## reaction Ru(EtCp)(dmpd)* → Ru(cyclo[C(CH2CH3)CCHCHCH])(dmpd)* + H* on Ru(10-15) precovered with 1.2 dmpd per nm², 1.69 nm² cell, dmpd: 2,4-dimethylpentadienyl
RPBE//rev-vdW-DF2 results
energy of the transition state relative to the gas-phase reactant: 2.27 eV

## reaction HI* → H* + I* on Mo(110) precovered with 2.3 (Cp) per nm², 1.75 nm² surface supercell
r²SCAN+rVV10//rev-vdW-DF2 results
remark: the same calculation in rev-vdW-DF2 missed its lab check on clean surfaces' barriers; any barrier to entering the layer is left out; the saddle is mainly another motion than the bond's breaking
energy of the transition state relative to the gas-phase reactant: -0.93 eV

## O₂* splitting into 2 O* on Ir(111) precovered with 1.9 hfac per nm², 1.61 nm² cell, hfac: hexafluoroacetylacetonate
r²SCAN+rVV10//rev-vdW-DF2 results
remark: the same calculation in rev-vdW-DF2 missed its lab check on clean surfaces' barriers; any barrier to entering the layer is left out
energy of the transition state relative to the gas-phase reactant: -1.28 eV

## Al(CH₃)₂F(a) → Al(CH₃)₂(a) + F(a) on the Rh(100) facet
RPBE//rev-vdW-DF2 results
remark: only an estimate, as no saddle converged; a reactant or product has no intact minimum
energy of the transition state relative to the gas-phase reactant: 0.67 eV